Simulation summary

At the rev-vdW-DF2 level, an ordered monolayer of the thiol C7H8S (R-SH → RS* + H*, R = benzyl, H* on a surface anion) on bare (10-10) surface of AlN (4.32 molecules per nm², 2 per cell) (remark: not checked against measurements) shows a reaction energy per molecule relative to the uncoated surface and gas-phase molecules (negative = favorable) of -3.32 eV and a ΔE_rxn per unit area (vs uncoated surface + gas, negative if exothermic) of -14.4 eV/nm².